formula	system	theory	remark	energy of the SnSe2 valence-band top with respect to the polar layer's valence-band top [eV]	valence band maximum of SnSe2 relative to the vacuum level below the polar layer [eV]	ΔEC (SnSe2 − polar layer) [eV]	energy of the SnSe2 conduction band bottom minus the vacuum energy under the polar layer [eV]
polar α-In2Se3-type monolayer Al2Se3 covered with a monolayer of SnSe2	1×1 on 1×1 cells, the polar layer strained to fit, the polar layer's dipole towards SnSe2, which lies on its fourfold side	optB86b-vdW	not checked against measurements; rough, as the gap is nearly or fully closed	-0.739	-7.468	-1.782	-6.726